Simulation summary

Calculations on the reaction 5 Sc(N(CH3)2)3(g) + 9/2 SiCl4(g) → Sc5Si3(s) + 11 CH3NCH2(g) + 3/2 SiCl2(g) + 4 HCN(g) + 4 CH4(g) + 15 HCl(g) with optB88-vdW//rev-vdW-DF2 (remark: this method missed its lab check, putting depositions too far uphill) yield an electronic reaction energy of 30.77 eV, a reaction free energy with each gas at 1 bar (200 °C) of 9.96 eV, a reaction free energy with each gas at 1 bar (300 °C) of 6.19 eV and a reaction free energy with each gas at 1 bar (400 °C) of 2.43 eV.
With optB88-vdW//rev-vdW-DF2, we obtain for the reaction Ni(iPr-amd)2(g) + 2 SiH4(g) → NiSi2(s) + 2 CH3CH(CH3)NCHCH3(g) + 2 CH3CHCH2(g) + H2(g) + 2 NH3(g) (iPr-amd: N,N'-diisopropylacetamidinate) (remark: this method missed its lab check, putting depositions too far uphill) an electronic reaction energy of -1.24 eV, a reaction free energy with each gas at 1 bar (200 °C) of -4.36 eV, a reaction free energy with each gas at 1 bar (300 °C) of -5.04 eV and a reaction free energy with each gas at 1 bar (400 °C) of -5.70 eV.
With r²SCAN+rVV10//rev-vdW-DF2, we obtain for the reaction Cu(hfac)(vtms)(g) + 21/16 O2(g) → Cu(s) + vtms(g) + 5/4 CF4(g) + 7/8 CO2(g) + 23/8 CO(g) + HF(g) (hfac: hexafluoroacetylacetonate, vtms: vinyltrimethylsilane, SiC5H12) (remark: this method missed its lab check, putting depositions too far uphill) an electronic reaction energy of -3.06 eV, a reaction free energy with each gas at 1 bar (200 °C) of -6.88 eV, a reaction free energy with each gas at 1 bar (300 °C) of -7.61 eV and a reaction free energy with each gas at 1 bar (400 °C) of -8.34 eV.
Calculations on the reaction Cu(hfac)(vtms)(g) + 2 Al(CH3)3(g) → CuAl(s) + Al(hfac)(CH3)2(g) + vtms(g) + 1/2 CH3CCH(g) + 5/2 CH4(g) (hfac: hexafluoroacetylacetonate, vtms: vinyltrimethylsilane, SiC5H12) with optB88-vdW//rev-vdW-DF2 (remark: this method missed its lab check, putting depositions too far uphill) yield an electronic reaction energy of -2.51 eV, a reaction free energy with each gas at 1 bar (200 °C) of -3.42 eV, a reaction free energy with each gas at 1 bar (300 °C) of -3.60 eV and a reaction free energy with each gas at 1 bar (400 °C) of -3.78 eV.